First-principles data

## lanthanum zinc silicide (La2ZnSi) (space group P2_1/m), neutral zinc on the lanthanum site (next to 4 Si and 3 Zn), 32-site supercell
HISS results
electronic DOS in a window of about ±0.4 eV centered on the Fermi energy: 0.648 states/eV per atom

## B20 NiSi (space group P213), Be substituting for Si, 6.25% Be
DFT (PBEsol) results
electronic DOS in a window of about ±0.4 eV centered on the Fermi energy: 0.319 states/eV per atom

## Ca-La-Ir-Zn compound CaLaIrZn (space group C2)
DFT (PBEsol) results
electronic DOS in a window of about ±0.4 eV centered on the Fermi energy: 0.653 states/eV per atom

## Ti2MnPt2CuAl2 (space group P-4m2), neutral platinum vacancy defect (site 2 of 2), 32-site supercell
AM05 results
electronic DOS in a window of about ±0.4 eV centered on the Fermi energy: 0.547 states/eV per atom

## NbWAlC (space group P-3m1), neutral Al-on-C antisite (next to 6 W), 32-atom cell
r2SCAN meta-GGA results
electronic DOS in a window of about ±0.4 eV centered on the Fermi energy: 0.371 states/eV per atom

## Ca-Ni compound Ca4Ni (space group R-3m), copper on the nickel site, 1 out of 7
HSE12s results
electronic DOS in a window of about ±0.4 eV centered on the Fermi energy: 0.636 states/eV per atom

## neodymium iron phosphide (NdFe4P12) (space group Im-3), neutral iron vacancy defect, 34-site supercell
DFT (PBEsol) results
electronic DOS in a window of about ±0.4 eV centered on the Fermi energy: 0.466 states/eV per atom
spin polarisation in the vicinity of the Fermi level: 58.09 %
net magnetic moment of the simulation cell (spin only): 6.062 Bohr magnetons
largest atomic spin magnetic moment: 2.929 Bohr magnetons

## Zr3TiNb2N6 (space group P1), neutral O interstitial, 24-atom cell
r2SCAN meta-GGA results
electronic DOS in a window of about ±0.4 eV centered on the Fermi energy: 0.313 states/eV per atom

## SnGeTe3 (space group P-31m), neutral Sn-on-Ge antisite, 30-atom cell
DFT-LDA results
electronic DOS in a window of about ±0.4 eV centered on the Fermi energy: 0.333 states/eV per atom

## Ba-Ag-Cu compound Ba2AgCu (space group Pmc2_1), lanthanum on the barium site (next to 4 Ag and 3 Cu), 1 out of 16
DFT (PBEsol) results
electronic DOS in a window of about ±0.4 eV centered on the Fermi energy: 0.725 states/eV per atom

## nickel gold carbide (Ni3AuC) (space group Pm-3m), neutral nickel on the gold site, 35-site supercell
r2SCAN meta-GGA results
remark: doubtful
electronic DOS in a window of about ±0.4 eV centered on the Fermi energy: 0.801 states/eV per atom
net magnetic moment of the simulation cell (spin only): 5.558 Bohr magnetons

## W-Pt-Cu compound WPtCu (space group P4/nmm), neutral hydrogen at an interstitial site, 54-site supercell
r2SCAN meta-GGA results
electronic DOS in a window of about ±0.4 eV centered on the Fermi energy: 0.357 states/eV per atom